Simulation summary

With SevenNet-l3i5 (machine-learned potential), we obtain for Sc3Ti2N3O4 (Immm) (remark: without LO-TO splitting) a highest Γ-point phonon frequency of 832 cm^-1.